First-principles data

formula & system & theory & remark & energy change on moving the solute from an interstitial site in bulk Cu to its most stable site on either fracture surface [eV] \\
\hline
carbon solute at the Σ11[1$\bar{1}$0](113) symmetrical tilt grain boundary in face-centered cubic copper & areal solute density 1/0.85 nm⁻² & DFT-r2SCAN & not checked against measurements & -0.81 \\